Simulation summary

α-cristobalite SiO2(101) with 4.9 single silanols per nm², band of the C-C stretch of CH bonded to two C and Hf (mixed with the bend of CH bonded to two C and Hf; C-C stretch of CH3 bonded to C; the 3rd highest in wavenumber of 3 such; 2 modes per cell) at the reacting site after the step O-H* + Hf(MeCp)2Me(OMe) → O-Hf(MeCp)2Me* + MeOH, 1.6 nm² cell by r2SCAN+rVV10 (remark: the product may have lower forms) → avg. bond length (stretching bonds) 1.414 Å, longitudinal interatomic force constant (Cartesian IFC) of the bond 29.3 eV/Å², fraction of the band's vibrational character from the assigned motion 41 %
pristine Ru(0001), band of the C-C stretch of CH bonded to two C, Pt and Ru (mixed with the bend of CH bonded to two C, Pt and Ru; the lower in wavenumber of 2 such; 2 modes per cell) at the reacting site after the step Pt(MeCp)Me3 → C9H15Pt* + H* (Pt(MeCp)Me3 dissociates at a C-H bond of the ring's methyl), 1.0 nm² cell by rev-vdW-DF2 (remark: the product may have lower forms) → avg. bond length (stretching bonds) 1.479 Å
pristine Mo(110), band of the antisymmetric C-H stretch of CH2 bonded to C and three Mo (one mode per cell) at the reacting site before the step Et* + H* → C2H6 (earlier: C2H6 dissociates at a bond to H), 1.1 nm² cell by rev-vdW-DF2 → avg. bond length (stretching bonds) 1.135 Å
H-passivated Si(100)-2×1 surface made up of H–Si–Si–H dimers, band of the C-C stretch of CH bonded to two C and Hf (mixed with the bend of CH bonded to two C and Hf; C-C stretch of CH3 bonded to C; the highest in wavenumber of 3 such; 2 modes per cell) at the reacting site after the step Si-H* + Hf(MeCp)2Me(OMe) → Si-Hf(MeCp)2(OMe)* + CH4, 1.2 nm² cell by rev-vdW-DF2 (remark: the product may have lower forms) → avg. bond length (stretching bonds) 1.419 Å
amorphous InGaZnO4 with 6.9 OH per nm², band of the symmetric C-H stretch of CH3 bonded to Al (2 modes per cell) at the reacting site after the step O-H* + AlMe3 → O-AlMe2* + CH4, 1.2 nm² cell by r2SCAN+rVV10 (remark: one small patch, and a learned potential made the glass; the product may have lower forms) → avg. bond length (stretching bonds) 1.098 Å, longitudinal interatomic force constant (Cartesian IFC) of the bond 29.2 eV/Å²
a-Si3N4 with 4.3 NH2 sites/nm² and 4.3 NH sites/nm², band of the symmetric N-H stretch of NH2 bonded to Si (2 modes per cell) at the reacting site before the step N-H* + Hf(NMe2)4 → N-Hf(NMe2)3* + HNMe2, 1.2 nm² cell by r2SCAN+rVV10 (remark: one small patch, and a learned potential made the glass) → avg. bond length (stretching bonds) 1.013 Å, longitudinal interatomic force constant (Cartesian IFC) of the bond 41.5 eV/Å²
hydroxylated monoclinic HfO2(001), with 7.6 bridging OH per nm², band of the antisymmetric Si-C stretch of CH3 bonded to Si (mixed with the rock of CH3 bonded to Si; 2 modes per cell) at the reacting site after the step O-H* + SiMe3(NMe2) → O-SiMe3* + HNMe2, 1.1 nm² cell by r2SCAN+rVV10 (remark: the product may have lower forms) → avg. bond length (stretching bonds) 1.869 Å, longitudinal interatomic force constant (Cartesian IFC) of the bond 14.7 eV/Å², fraction of the band's vibrational character from the assigned motion 53 %